r2SCAN with semicore states gives an In atom (bonded to 6 O at 2.13 to 2.32 Å) in amorphous In-Ga mixed oxide with a molar In-to-Ga ratio of 2:1 (defect-free, melt-quenched sample 5) (remark: such values missed their lab check, which had only other elements; a learned potential made the glass) a ¹¹⁵In NMR quadrupolar coupling parameter C_Q of 291 MHz.

r²SCAN predicts that an In atom (bonded to 5 O; to 6 O without the defect; 2.73 Å from the defect) at an O vacancy holding two H (charge +2; as one H on metal and a hydroxyl; the missing O was bonded to 4 In; nearest metals In at 2.1 Å, In at 2.3 Å, In at 2.3 Å, In at 2.7 Å and Zn at 3.7 Å) in amorphous In-Zn mixed oxide with a molar In-to-Zn ratio of 2:1 (remark: such values missed their lab check, which had only other elements; a learned potential made the glass) has a ¹¹⁵In NMR quadrupolar coupling parameter C_Q of -119 MHz and an asymmetry parameter η of the electric field gradient tensor of 0.40.

r²SCAN predicts that an In atom (bonded to 5 O; 3.31 Å from the defect) at interstitial H (charge +1; as a hydroxyl; nearest metals In at 2.6 Å, In at 2.8 Å, In at 2.9 Å, In at 2.9 Å and In at 3.1 Å) in amorphous In-Zn mixed oxide with a molar In-to-Zn ratio of 5:1 (remark: such values missed their lab check, which had only other elements; a learned potential made the glass) has a ¹¹⁵In NMR quadrupolar coupling parameter C_Q of 100 MHz and an asymmetry parameter η of the electric field gradient tensor of 0.47.

HSE06 on r2SCAN geometries predicts that an In atom (with a share of the trapped electrons; neighbours O at 2.14, 2.17 and 2.30 Å; nearest metal Zn at 2.74 Å; 1.99 Å from the defect) at an O vacancy with one H 3.0 Å away (charge -1; as H on metal; the missing O was bonded to 2 Ga and 1 Zn; the metals nearest to the vacant site are Zn at 1.8 Å, In at 2.0 Å, In at 2.5 Å, Ga at 3.3 Å and Ga at 3.5 Å) in amorphous oxide with a metal composition of In:Ga:Zn = 2:3:1 (remark: such values missed their lab check, which had only other elements; a learned potential made the glass; metals trap two of the electrons, and in HSE06 such forms are almost never as stable as charge +1; includes a lasting rearrangement of the glass) has a ¹¹⁵In NMR quadrupolar coupling parameter C_Q of -392 MHz and an asymmetry parameter η of the electric field gradient tensor of 0.80.

HSE06 on r2SCAN geometries predicts that an In atom (bonded to 6 O; 3.95 Å from the defect) at an O vacancy holding two H (charge 0; as two H on metals; the missing O was bonded to 4 In; nearest metals In at 2.1 Å, In at 2.2 Å, In at 2.4 Å, In at 2.9 Å and In at 3.9 Å) in In2O3 (amorphous) (remark: such values missed their lab check, which had only other elements; a learned potential made the glass) has a ¹¹⁵In NMR quadrupolar coupling parameter C_Q of -161 MHz.

r²SCAN gives an In atom (bonded to 6 O; 3.56 Å from the defect) at interstitial H (charge -1; as H on metal; nearest metals In at 1.8 Å, In at 2.3 Å, Ga at 2.4 Å, Ga at 2.6 Å and Ga at 2.9 Å) in amorphous In-Ga mixed oxide with a molar In-to-Ga ratio of 3:1 (remark: such values missed their lab check, which had only other elements; a learned potential made the glass; it may ionize in a larger cell; usually not the lowest form at this charge) a ¹¹⁵In NMR quadrupolar coupling parameter C_Q of 157 MHz and an asymmetry parameter η of the electric field gradient tensor of 0.66.